Q: What does DFT (r2SCAN) give for ZnGeN2 (R-3m)?
A: The hole effective mass (harmonic mean over directions) is 0.624 m₀.

Task: estimate the DFT (PBE) result for CuLiO (Cmme, orthorhombic).
Answer: hole effective mass (harmonic mean over directions) 0.855 m₀, G_Hill 9.97 GPa, VRH-averaged elastic modulus E 28.45 GPa, Poisson's ratio (Hill) 0.426, aggregate compressional wave velocity VP 4.552 km/s and transverse acoustic velocity vT in polycrystalline form 1.629 km/s

Task: estimate the DFT (PBEsol) result for BaO4Sn3 (Cm, monoclinic) (at 2 GPa).
Answer: hole effective mass (harmonic mean over directions) 1.075 m₀

Q: What does DFT (r2SCAN) give for ordered Mg2Sn0.5Si0.5O4 (F-43m, cubic) (+3% biaxial strain in the (001) plane, other dimensions held) (remark: doubtful)?
A: The hole effective mass (harmonic mean over directions) is 3.385 m₀.

Task: estimate the PBE+D3(BJ) result for CdO2Pb (P2_1/m, monoclinic).
Answer: hole effective mass (harmonic mean over directions) 0.847 m₀

Q: What does DFT (PBEsol) give for O6SiTe2 (P2_1/c, monoclinic)?
A: The hole effective mass (harmonic mean over directions) is 1.681 m₀.

Task: estimate the DFT (PBE) result for CGe2O6 (C222, orthorhombic) (remark: doubtful).
Answer: hole effective mass (harmonic mean over directions) 3.323 m₀

Task: estimate the DFT (PBEsol) result for antifluorite Rb2Se (remark: doubtful).
Answer: hole effective mass (harmonic mean over directions) 2.342 m₀

Task: estimate the DFT (PBEsol) result for Pt3ZnO6 (Cmmm) (remark: doubtful).
Answer: hole effective mass (harmonic mean over directions) 0.808 m₀

Task: estimate the DFT (r2SCAN) result for LuO3Y (R-3c, rhombohedral).
Answer: hole effective mass (harmonic mean over directions) 0.927 m₀

Task: estimate the DFT (PBE) result for BGaP2 (R3m, rhombohedral).
Answer: hole effective mass (harmonic mean over directions) 0.261 m₀, G_Hill 78.13 GPa, VRH-averaged elastic modulus E 187.0 GPa, C11 199.2 GPa and C12 46.47 GPa

Task: estimate the DFT (PBE) result for MgO3Zn2 (Imm2, orthorhombic) (-2% uniaxial strain along [010]) (remark: doubtful).
Answer: hole effective mass (harmonic mean over directions) 0.678 m₀

Task: estimate the DFT (PBEsol) result for Ba3CdO12Sn4 (Pmm2, orthorhombic).
Answer: hole effective mass (harmonic mean over directions) 1.661 m₀

Q: What does DFT (PBE) give for Cd2O4Ti (Pbam, orthorhombic)?
A: The hole effective mass (harmonic mean over directions) is 1.206 m₀, the G_Hill is 44.74 GPa and the VRH-averaged elastic modulus E is 121.2 GPa.

Q: What does LAK give for GaAl7P8 (Pm) (+1% uniaxial strain along [010])?
A: The hole effective mass (harmonic mean over directions) is 0.482 m₀.

Q: What does DFT (PBEsol) give for ordered Cd0.875Zn0.125Te (P3m1, trigonal)?
A: The hole effective mass (harmonic mean over directions) is 0.172 m₀.